Simulation summary

Formula  Case  Method  Remark  c-axis longitudinal speed of sound under open-circuit conditions [km s⁻¹]
wz-BeO with a cation-site Mg concentration of 4.17%  fully relaxed, single Be₄₆Mg₂O₄₈ SQS  PBEsol  not checked against measurements  12.06
wz-GaN with a cation-site In concentration of 8.33%  (0001)-oriented film at +1% biaxial strain, single Ga₄₄In₄N₄₈ special quasirandom structure  PBEsol  not checked against measurements  7.56
wurtzite GaN with Ca on 8.33% of the cation sites and Ta on 4.17% of the cation sites  stress-free, one quasi-random Ga42Ca4Ta2N48 cell  PBEsol  not checked against measurements  7.13
(Mg, Si)-codoped w-GaN with Mg on 16.7% and Si on 16.7% of cation sites  (0001)-oriented film at 0% biaxial strain, single Ga₃₂Mg₈Si₈N₄₈ special quasirandom structure  PBEsol  not checked against measurements  8.22
(B, Y)-codoped w-AlN with B on 12.5% and Y on 12.5% of cation sites  fully relaxed, single Al₃₆B₆Y₆N₄₈ SQS  r²SCAN  -  9.25
wz-AlN with a cation-site Gd concentration of 33.3%  (0001)-oriented film at -2% biaxial strain, single Al₃₂Gd₁₆N₄₈ special quasirandom structure  r2SCAN+rVV10  not checked against measurements  7.09
wurtzite AlN with Li on 12.5% of the cation sites and Ta on 12.5% of the cation sites  stress-free, one quasi-random Al36Li6Ta6N48 cell  r²SCAN  the gap is narrow, which makes responses unsure  7.08
wurtzite AlN with Zn on 4.17% of the cation sites and Si on 4.17% of the cation sites  stress-free, one quasi-random Al44Zn2Si2N48 cell  HSE06  -  10.96
wz-AlN with a cation-site In concentration of 8.33%  (0001)-oriented film at -3% biaxial strain, single Al₄₄In₄N₄₈ special quasirandom structure  r²SCAN  not checked against measurements  10.91
wz-Al₀.₇₅Sc₀.₂₅N with a cation-site Ga concentration of 25%  fully relaxed, single Al₂₄Sc₁₂Ga₁₂N₄₈ SQS  r²SCAN  -  8.56
wz-Al₀.₇₅Sc₀.₂₅N with a cation-site La concentration of 4.17%  fully relaxed, single Al₃₄Sc₁₂La₂N₄₈ SQS  LDA  -  8.72
(Ca, Zr)-codoped w-GaN with Ca on 16.7% and Zr on 16.7% of cation sites  fully relaxed, single Ga₃₂Ca₈Zr₈N₄₈ SQS  PBEsol  not checked against measurements  6.45
wurtzite AlN with Hf on 8.33% of the cation sites and C on 8.33% of the anion sites  stress-free, one quasi-random Al44Hf4C4N44 cell  r2SCAN+rVV10  -  9.62
wz-AlN with a cation-site B concentration of 8.33%  (0001)-oriented film at +2% biaxial strain, single Al₄₄B₄N₄₈ special quasirandom structure  r²SCAN  not checked against measurements  10.84
wz-AlN with a cation-site Gd concentration of 8.33%  (0001)-oriented film at +1% biaxial strain, single Al₄₄Gd₄N₄₈ special quasirandom structure  r2SCAN+rVV10  not checked against measurements  9.46
wurtzite AlN with Li on 4.17% of the cation sites and Ta on 4.17% of the cation sites  stress-free, one quasi-random Al44Li2Ta2N48 cell  r²SCAN  -  9.93